BaPtTeS6 [P312]; rMGGAC (remark: doubtful); electron effective mass: 0.88 m0
Ga3N2P [R32]; HSE12s; computed E_gap: 2.92 eV
SrAg2GeS4 [Pmn21]; DFT (r2SCAN); V/N: 24.0 A^3/atom
Sr2Cr2O5 [Pmmm], spins alternating (001) planes; optB86b-vdW (remark: doubtful); net magnetization: 0.05 μB/atom
ZrSc2Pt3In3 [Amm2]; hybrid DFT (HSE06); V/N: 19.3 A^3/atom
Cu2ZnCdGa2S6 [P1], ε_biax = +1.2% in the (001) plane; hybrid DFT (HSE06); lattice parameter a: 6.744 Å; b-axis lattice constant: 6.744 Å; lattice constant c: 6.650 Å; calculated density: 4.303 g/cm^3; ⟨dNN⟩: 2.315 Å; shortest Cd–X distance (X in the first shell): 2.484 Å
NiAg2Al3 [P3m1]; SCAN; density of electronic states g(E) within roughly 0.2 eV on either side of the Fermi level: 0.375 states/eV per atom
Cu2Ge3 [P63/mmc]; HSEsol; density of electronic states g(E) within roughly 0.2 eV on either side of the Fermi level: 0.304 states/eV per atom
Zn4O3S [I-42m]; DFT (PBEsol); VRH shear modulus G: 37.30 GPa; Young's modulus (Voigt–Reuss–Hill average): 101.6 GPa; single-crystal elastic constant C11: 153.5 GPa; single-crystal elastic constant C12: 110.3 GPa; single-crystal elastic constant C13: 109.9 GPa
As2SSe2 [C2/m], at 0.5 GPa; rev-vdW-DF2; reflectance at 589 nm: 55.29 %; n at 589 nm: 5.300; 589 nm extinction coefficient: 2.779; n at 193 nm: 0.917; 193 nm extinction coefficient: 1.770 [experiment: As2SSe2 (amorphous) at ambient pressure: refractive index = 2.7 (at 1550 nm)]
Cu4Fe3Ni [P-4m2]; hybrid DFT (HSE06); computed E_gap: 0.00 eV
K3AsP2 [C2/c], +1.6% axial strain along [100] at fixed cross-section; hybrid DFT (HSE06); computed minimum vertical band gap: 1.242 eV
NbCoCu4 [F-43m]; hybrid DFT (HSE06); formation energy per atom: 0.30 eV atom⁻¹
RuIr3Ni4Ge4 [P3m1], at the lattice parameters of RuCo3Ni4Ge4; DFT (PBEsol); ⟨dNN⟩: 2.379 Å; avg. 1NN shell distance (Ir site): 2.594 Å
YTi2As3 [I4/mmm], on the lattice of YSc2As3; PBEsol+DMFT; largest screened d-shell local moment in the paramagnetic phase: 0.389 μB; maximum equal-time d-shell moment: 1.635 μB; effective mass enhancement: 1.374
K2LiSb [Cmcm]; DFT (r2SCAN); bulk modulus: 16 GPa